Calculations on melt-quenched amorphous Se-Ge-Si-As (17 at.% Ge, 15 at.% Si and 8 at.% As, balance Se) with r²SCAN+rVV10 (remark: a learned potential made the glass) yield a harmonic heat capacity (500 K) of 0.345 J/(g K) and a harmonic heat capacity (600 K) of 0.349 J/(g K).